HSE06 on r2SCAN geometries predicts that an O atom (neighbours Ga at 2.12 Å (which has 5 O), In at 2.12 Å (6 O), In at 2.17 Å (5 O), In at 2.18 Å (4 O); 3.75 Å from the defect) at an O vacancy with one H 2.6 Å away (charge 0; as H on metal; the missing O was bonded to 4 In; the metals nearest to the vacant site are In at 2.1 Å, In at 2.2 Å, In at 2.6 Å, In at 2.7 Å and Ga at 3.6 Å) in amorphous InGaZnO4 of low density (5.53 g/cm³) (remark: a learned potential made the glass; this form is never the stable one in HSE06) has an integrated s spin density within the atom's PAW sphere of 0.004 electrons and a p contribution to the atom's net spin in its projector augmented-wave (PAW) sphere of 0.051 electrons.

HSE06 on r2SCAN geometries gives an H atom (neighbours Ga at 1.69 Å (which has 3 O), Ga at 1.73 Å (3 O); nearest O at 2.63 and 2.64 Å) at an O vacancy holding one H (charge 0; as H on metal; the missing O was bonded to 1 In and 2 Ga; nearest metals Ga at 1.8 Å, Ga at 2.0 Å, In at 2.4 Å, Zn at 3.3 Å and In at 3.6 Å) in amorphous In-Ga-Zn oxide (In:Ga:Zn = 1:3:2) (remark: a learned potential made the glass; this form is never the stable one in HSE06) an integrated s spin density within the atom's PAW sphere of 0.004 electrons.

DFT-r2SCAN predicts that an In atom (neighbours O at 2.18, 2.19, 2.19, 2.22, 2.23 and 2.23 Å; nearest metal Ga at 3.12 Å; 3.92 Å from the defect) at an O vacancy with one H 3.8 Å away (charge 0; as H on metal; the missing O was bonded to 1 In and 2 Ga; the metals nearest to the vacant site are In at 1.5 Å, Ga at 1.8 Å, Zn at 2.3 Å, Ga at 2.8 Å and Zn at 3.7 Å) in amorphous In-Ga-Zn-O (In:Ga:Zn = 1:2:1) (remark: a learned potential made the glass; this form is never the stable one in HSE06) has an integrated s spin density within the atom's PAW sphere of -0.001 electrons, a p contribution to the atom's net spin in its projector augmented-wave (PAW) sphere of -0.001 electrons and a net spin of d character in the atom's projector augmented-wave sphere of 0.000 electrons.

DFT-r2SCAN predicts that an O atom (neighbours Ga at 1.87 Å (which has 4 O), Ga at 1.94 Å (3 O), Zn at 1.94 Å (3 O); 2.87 Å from the defect) at an O vacancy (charge +1; the missing O was bonded to 2 Ga and 1 Zn; nearest metals Ga at 1.9 Å, Zn at 2.5 Å, Zn at 2.9 Å, Ga at 3.2 Å and Ga at 3.5 Å) in amorphous Ga-Zn oxide (Ga:Zn = 2:1) (remark: a learned potential made the glass; this form is never the stable one in HSE06) has an integrated s spin density within the atom's PAW sphere of 0.017 electrons and a p contribution to the atom's net spin in its projector augmented-wave (PAW) sphere of 0.053 electrons.

HSE06 on r2SCAN geometries gives an O atom (neighbours Ga at 1.86 Å (which has 4 O), Zn at 1.97 Å (4 O), In at 2.19 Å (5 O), In at 2.35 Å (6 O); 3.06 Å from the defect) at an O vacancy with one H 2.4 Å away (charge 0; as H on metal; the missing O was bonded to 2 In, 1 Ga and 1 Zn; the metals nearest to the vacant site are In at 2.0 Å, In at 2.0 Å, In at 2.6 Å, In at 3.3 Å and Ga at 3.5 Å) in amorphous In-Ga-Zn-O (In:Ga:Zn = 5:1:3) (remark: a learned potential made the glass; the structure isn't a minimum in HSE06; it may ionize in a larger cell; this form is never the stable one in HSE06) an integrated s spin density within the atom's PAW sphere of 0.005 electrons and a p contribution to the atom's net spin in its projector augmented-wave (PAW) sphere of 0.040 electrons.

HSE06 on r2SCAN geometries predicts that a Zn atom (neighbours O at 1.95, 1.96, 2.05, 2.12 and 2.45 Å; nearest metal Zn at 2.87 Å; 5.66 Å from the defect) at an O vacancy holding one H (charge 0; as H on metal; the missing O was bonded to 3 In; nearest metals In at 2.1 Å, In at 2.2 Å, In at 2.8 Å, In at 3.5 Å and Zn at 3.6 Å) in amorphous oxide of In and Zn in the atomic ratio 1:5 (remark: a learned potential made the glass; it may ionize in a larger cell; this form is never the stable one in HSE06) has an integrated s spin density within the atom's PAW sphere of 0.002 electrons, a p contribution to the atom's net spin in its projector augmented-wave (PAW) sphere of 0.002 electrons and a net spin of d character in the atom's projector augmented-wave sphere of 0.002 electrons.

DFT-r2SCAN gives an O atom (neighbours In at 2.12 Å (which has 4 O), In at 2.26 Å (4 O), In at 2.30 Å (6 O), In at 2.43 Å (6 O); 2.53 Å from the defect) at an O vacancy holding one H (charge 0; as H on metal; the missing O was bonded to 2 In and 2 Zn; nearest metals Zn at 1.9 Å, In at 2.0 Å, In at 2.0 Å, Zn at 2.3 Å and Zn at 3.1 Å) in amorphous In-Ga-Zn-O (In:Ga:Zn = 5:1:6) (remark: a learned potential made the glass; it may ionize in a larger cell; this form is never the stable one in HSE06) an integrated s spin density within the atom's PAW sphere of 0.004 electrons and a p contribution to the atom's net spin in its projector augmented-wave (PAW) sphere of 0.053 electrons.

HSE06 on r2SCAN geometries predicts that an O atom (neighbours Zn at 1.90 Å (which has 2 O), Ga at 1.97 Å (5 O), Zn at 2.07 Å (3 O), Zn at 2.16 Å (5 O); 2.45 Å from the defect) at an O vacancy with one H 3.4 Å away (charge 0; as H on metal; the missing O was bonded to 1 Ga and 3 Zn; the metals nearest to the vacant site are Zn at 1.8 Å, Ga at 1.8 Å, Zn at 2.9 Å, Zn at 3.4 Å and Zn at 3.4 Å) in amorphous In-Ga-Zn-O (In:Ga:Zn = 1:1:2) (remark: a learned potential made the glass; this form is never the stable one in HSE06) has an integrated s spin density within the atom's PAW sphere of 0.004 electrons and a p contribution to the atom's net spin in its projector augmented-wave (PAW) sphere of 0.043 electrons.

DFT-r2SCAN gives an H atom (neighbours Zn at 1.61 Å (which has 3 O), Zn at 1.66 Å (2 O); nearest O at 2.56 and 2.63 Å) at an O vacancy holding one H (charge 0; as H on metal; the missing O was bonded to 1 In and 3 Zn; nearest metals Zn at 1.6 Å, In at 2.1 Å, Zn at 2.1 Å, Zn at 2.1 Å and Zn at 3.1 Å) in amorphous oxide of In and Zn in the atomic ratio 1:3 (remark: a learned potential made the glass; it may ionize in a larger cell; this form is never the stable one in HSE06) an integrated s spin density within the atom's PAW sphere of 0.041 electrons.